Simulation summary

sodium strontium orthoborate (NaSrBO$_{3}$) (space group P2$_{1}$/c, no. 14) (at 300 K) was studied in r²SCAN, where its ω at 50% κ$_{ph}$ accumulation (100 nm grains) equals 72 cm⁻¹ and its ω at 90% κ$_{ph}$ accumulation (100 nm grains) equals 265 cm⁻¹.